First-principles data

1. KO6ScTi2 [I-42m]: MACE-MPA-0 (machine-learned potential) lowest zone-centre optic mode frequency (negative when imaginary) -219.3 cm-1
2. MoNiSi [F-43m]: DFT (PBE) lowest zone-centre optic mode frequency (negative when imaginary) 234.6 cm-1
3. hcp Pd [P63/mmc]: r2SCAN meta-GGA lowest zone-centre optic mode frequency (negative when imaginary) 62.16 cm-1
4. KNbO6SrZr [F-43m]: SevenNet-l3i5 (machine-learned potential) lowest zone-centre optic mode frequency (negative when imaginary) -103.0 cm-1
5. CuRb5Se3 [P-62m], (11-20) biaxial strain, ε = +3%: r2SCAN meta-GGA lowest zone-centre optic mode frequency (negative when imaginary) 20.95 cm-1
6. AlGaSb2 [P3m1]: PET-OMat-S (machine-learned potential) lowest zone-centre optic mode frequency (negative when imaginary) 45.39 cm-1
7. Sr2ZrPbO6 [Amm2]: SevenNet-0+D3(BJ) (machine-learned potential) lowest zone-centre optic mode frequency (negative when imaginary) -51.91 cm-1
8. AlCu2O4Sc [C2/m]: MACE-MPA-0 (machine-learned potential) lowest zone-centre optic mode frequency (negative when imaginary) 92.05 cm-1
9. Mg2HgSeTe2 [P3m1], on the lattice of Cd2HgSeTe2: SevenNet-0 (machine-learned potential) lowest zone-centre optic mode frequency (negative when imaginary) 31.83 cm-1
10. BaBiO2I [Cmcm]: DFT (PBEsol) lowest zone-centre optic mode frequency (negative when imaginary) 55.48 cm-1
11. I6ZnZr [R3]: PBE+D3(BJ) lowest zone-centre optic mode frequency (negative when imaginary) 30.99 cm-1
12. As3Ga4P [P-43m], at the lattice parameters of In4PAs3: PET-OMat-S (machine-learned potential) lowest zone-centre optic mode frequency (negative when imaginary) 80.54 cm-1
13. CaHf2O6Pb [P4/mmm]: MACE-MPA-0 (machine-learned potential) lowest zone-centre optic mode frequency (negative when imaginary) -183.1 cm-1
14. PtRu4 [P-3m1]: PET-OMat-S (machine-learned potential) lowest zone-centre optic mode frequency (negative when imaginary) 30.71 cm-1
15. CdHgTe2 [P3m1]: DFT (PBE) lowest zone-centre optic mode frequency (negative when imaginary) 20.61 cm-1
16. β-AlLi: DFT (PBE) lowest zone-centre optic mode frequency (negative when imaginary) 266.9 cm-1
17. CsCl-type LaZn, (111) biaxial strain, ε = -1%: DFT (PBE) lowest zone-centre optic mode frequency (negative when imaginary) 111.1 cm-1
18. Ge3Si5WZr3 [P2]: PET-OMAD-S (machine-learned potential) lowest zone-centre optic mode frequency (negative when imaginary) 82.87 cm-1
19. Hg2SSe [P3m1], (0001) biaxial strain, ε = -2.25%: DFT (PBEsol) lowest zone-centre optic mode frequency (negative when imaginary) 19.63 cm-1
20. Ge3Si [P-3m1], +1.6% uniaxial strain parallel to [0001]: GFN1-xTB (tight binding) lowest zone-centre optic mode frequency (negative when imaginary) 47.16 cm-1
21. Hg5Se2Te3 [R3m], (001) biaxial strain, ε = +3%: SevenNet-l3i5 (machine-learned potential) lowest zone-centre optic mode frequency (negative when imaginary) 15.64 cm-1
22. LiRbSe [F-43m]: SevenNet-l3i5 (machine-learned potential) lowest zone-centre optic mode frequency (negative when imaginary) 102.7 cm-1
23. N2W [P-6m2], -1% uniaxial strain parallel to [1-100]: DFT (PBE) lowest zone-centre optic mode frequency (negative when imaginary) 555.9 cm-1, one-third of the trace of the high-frequency dielectric tensor 13.85, long-wavelength index of refraction (isotropic average) 3.721
24. wurtzite GaSb, +2% biaxial (10-10) strain at constant perpendicular cell length: PET-OMat-S (machine-learned potential) lowest zone-centre optic mode frequency (negative when imaginary) 41.17 cm-1